Q: What does DFT (r2SCAN) give for LaHO (P4/nmm)?
A: The ratio of bulk to shear moduli (K/G) is 1.88, the longitudinal acoustic velocity is 5.59 km/s, the transverse wave speed cT is 3.12 km/s, the average speed of sound is 3.47 km/s, the characteristic Debye temperature Θ is 414 K and the κph,min is 1.1 W/mK.

Task: estimate the r2SCAN+rVV10 result for KEuPSe4 (P21/m).
Answer: ratio of bulk to shear moduli (K/G) 2.32, longitudinal acoustic velocity 2.74 km/s, transverse wave speed cT 1.44 km/s, average speed of sound 1.61 km/s, characteristic Debye temperature Θ 157 K and κph,min 0.34 W/mK

Q: What does r2SCAN+rVV10 give for La₂MgCBi (#123) (remark: metallic, and in good metals electrons carry most of the heat)?
A: The ratio of bulk to shear moduli (K/G) is 1.55, the longitudinal acoustic velocity is 4.36 km/s, the transverse wave speed cT is 2.57 km/s, the average speed of sound is 2.84 km/s, the characteristic Debye temperature Θ is 289 K and the κph,min is 0.61 W/mK.

Q: What does DFT (r2SCAN) give for GdGaGe2O7 (P21/c)?
A: The ratio of bulk to shear moduli (K/G) is 2.32, the longitudinal acoustic velocity is 6.09 km/s, the transverse wave speed cT is 3.19 km/s, the average speed of sound is 3.56 km/s, the characteristic Debye temperature Θ is 462 K and the κph,min is 1.3 W/mK.

Task: estimate the DFT (r2SCAN) result for TmNi₄Cd (#216) (remark: metallic, and in good metals electrons carry most of the heat).
Answer: ratio of bulk to shear moduli (K/G) 2.14, longitudinal acoustic velocity 4.88 km/s, transverse wave speed cT 2.62 km/s, average speed of sound 2.92 km/s, characteristic Debye temperature Θ 363 K and κph,min 0.98 W/mK

Q: What does DFT (r2SCAN) give for Hf₄InAlC₂ (#164) (remark: metallic, and in good metals electrons carry most of the heat)?
A: The ratio of bulk to shear moduli (K/G) is 1.32, the longitudinal acoustic velocity is 5.16 km/s, the transverse wave speed cT is 3.17 km/s, the average speed of sound is 3.50 km/s, the characteristic Debye temperature Θ is 404 K and the κph,min is 0.96 W/mK.

Task: estimate the DFT (r2SCAN) result for Ti₄GaC₂Sb (#187) (remark: metallic, and in good metals electrons carry most of the heat).
Answer: ratio of bulk to shear moduli (K/G) 1.52, longitudinal acoustic velocity 6.82 km/s, transverse wave speed cT 4.04 km/s, average speed of sound 4.48 km/s, characteristic Debye temperature Θ 549 K and κph,min 1.4 W/mK

Task: estimate the DFT (r2SCAN) result for Th2Ru6C5 (P4/mbm) (remark: metallic, and in good metals electrons carry most of the heat).
Answer: ratio of bulk to shear moduli (K/G) 2.11, longitudinal acoustic velocity 6.21 km/s, transverse wave speed cT 3.34 km/s, average speed of sound 3.73 km/s, characteristic Debye temperature Θ 469 K and κph,min 1.3 W/mK

Q: What does DFT (r2SCAN) give for Cs₂NpO₄ (#139)?
A: The ratio of bulk to shear moduli (K/G) is 1.89, the longitudinal acoustic velocity is 3.42 km/s, the transverse wave speed cT is 1.91 km/s, the average speed of sound is 2.13 km/s, the characteristic Debye temperature Θ is 231 K and the κph,min is 0.54 W/mK.

Q: What does r2SCAN+rVV10 give for SrCaN (#156) (remark: metallic, and in good metals electrons carry most of the heat)?
A: The ratio of bulk to shear moduli (K/G) is 2.70, the longitudinal acoustic velocity is 4.03 km/s, the transverse wave speed cT is 2.00 km/s, the average speed of sound is 2.25 km/s, the characteristic Debye temperature Θ is 225 K and the κph,min is 0.50 W/mK.

Q: What does DFT (r2SCAN) give for LaSc₂Cu₆ (#191) (remark: metallic, and in good metals electrons carry most of the heat)?
A: The ratio of bulk to shear moduli (K/G) is 3.91, the longitudinal acoustic velocity is 4.16 km/s, the transverse wave speed cT is 1.82 km/s, the average speed of sound is 2.05 km/s, the characteristic Debye temperature Θ is 237 K and the κph,min is 0.65 W/mK.

Task: estimate the DFT (r2SCAN) result for BaPdF4 (I4/mcm).
Answer: ratio of bulk to shear moduli (K/G) 4.46, longitudinal acoustic velocity 3.96 km/s, transverse wave speed cT 1.64 km/s, average speed of sound 1.86 km/s, characteristic Debye temperature Θ 214 K and κph,min 0.60 W/mK

Q: What does DFT (r2SCAN) give for ScAuZn2 (F-43m) (remark: metallic, and in good metals electrons carry most of the heat)?
A: The ratio of bulk to shear moduli (K/G) is 4.22, the longitudinal acoustic velocity is 3.90 km/s, the transverse wave speed cT is 1.66 km/s, the average speed of sound is 1.87 km/s, the characteristic Debye temperature Θ is 219 K and the κph,min is 0.62 W/mK.

Task: estimate the DFT (r2SCAN) result for Ba3SmRu2O9 (P63/mmc).
Answer: ratio of bulk to shear moduli (K/G) 2.68, longitudinal acoustic velocity 5.32 km/s, transverse wave speed cT 2.66 km/s, average speed of sound 2.98 km/s, characteristic Debye temperature Θ 360 K and κph,min 0.97 W/mK

Q: What does r2SCAN+U give for SrNiF₄ (#36)?
A: The ratio of bulk to shear moduli (K/G) is 2.49, the longitudinal acoustic velocity is 5.07 km/s, the transverse wave speed cT is 2.59 km/s, the average speed of sound is 2.90 km/s, the characteristic Debye temperature Θ is 364 K and the κph,min is 1.0 W/mK.

Task: estimate the r2SCAN+U result for MgTi₈O₁₆ (#1).
Answer: ratio of bulk to shear moduli (K/G) 2.66, longitudinal acoustic velocity 7.89 km/s, transverse wave speed cT 3.95 km/s, average speed of sound 4.43 km/s, characteristic Debye temperature Θ 593 K and κph,min 1.8 W/mK

Q: What does DFT (r2SCAN) give for La₆Mg₅Sn (#65) (remark: metallic, and in good metals electrons carry most of the heat)?
A: The ratio of bulk to shear moduli (K/G) is 1.78, the longitudinal acoustic velocity is 3.70 km/s, the transverse wave speed cT is 2.10 km/s, the average speed of sound is 2.33 km/s, the characteristic Debye temperature Θ is 220 K and the κph,min is 0.44 W/mK.

Q: What does DFT (r2SCAN) give for HoRh₃Si₂ (#191) (remark: metallic, and in good metals electrons carry most of the heat)?
A: The ratio of bulk to shear moduli (K/G) is 1.74, the longitudinal acoustic velocity is 6.06 km/s, the transverse wave speed cT is 3.45 km/s, the average speed of sound is 3.84 km/s, the characteristic Debye temperature Θ is 456 K and the κph,min is 1.1 W/mK.

Q: What does DFT (r2SCAN) give for LaRu₂ (#194) (remark: metallic, and in good metals electrons carry most of the heat)?
A: The ratio of bulk to shear moduli (K/G) is 9.40, the longitudinal acoustic velocity is 4.12 km/s, the transverse wave speed cT is 1.26 km/s, the average speed of sound is 1.43 km/s, the characteristic Debye temperature Θ is 161 K and the κph,min is 0.52 W/mK.
Experimentally, LaRu2 (Fd-3m) has a Debye temperature of 160 K.

Task: estimate the r2SCAN+rVV10 result for La₄PSe₂S (#10) (remark: metallic, and in good metals electrons carry most of the heat).
Answer: ratio of bulk to shear moduli (K/G) 1.84, longitudinal acoustic velocity 4.78 km/s, transverse wave speed cT 2.68 km/s, average speed of sound 2.98 km/s, characteristic Debye temperature Θ 295 K and κph,min 0.62 W/mK

Q: What does DFT (r2SCAN) give for Mg₂SnS₄ (#62)?
A: The ratio of bulk to shear moduli (K/G) is 1.93, the longitudinal acoustic velocity is 5.40 km/s, the transverse wave speed cT is 2.99 km/s, the average speed of sound is 3.33 km/s, the characteristic Debye temperature Θ is 354 K and the κph,min is 0.81 W/mK.

Task: estimate the DFT (r2SCAN) result for TbIr₂Ge₂ (#129) (remark: metallic, and in good metals electrons carry most of the heat).
Answer: ratio of bulk to shear moduli (K/G) 3.33, longitudinal acoustic velocity 4.38 km/s, transverse wave speed cT 2.03 km/s, average speed of sound 2.29 km/s, characteristic Debye temperature Θ 261 K and κph,min 0.69 W/mK

Task: estimate the r2SCAN+rVV10 result for C3H5N2NaO4S (P21/c).
Answer: ratio of bulk to shear moduli (K/G) 1.96, longitudinal acoustic velocity 4.60 km/s, transverse wave speed cT 2.53 km/s, average speed of sound 2.82 km/s, characteristic Debye temperature Θ 391 K and κph,min 1.2 W/mK

Q: What does DFT (r2SCAN) give for SrCaSiO₄ (#11)?
A: The ratio of bulk to shear moduli (K/G) is 2.29, the longitudinal acoustic velocity is 5.64 km/s, the transverse wave speed cT is 2.97 km/s, the average speed of sound is 3.32 km/s, the characteristic Debye temperature Θ is 410 K and the κph,min is 1.1 W/mK.